DFT results

- zinc-blende SiGe (F-43m), interstitial Si, an ordered alloy, charge -1, spin 1/2, about C1 symmetry: DD-PBE0 on HSE06 geometries (remark: the state is in doubt; probably depends on the cell's size) total germanium spin population 0.47 electrons, total silicon spin population 0.52 electrons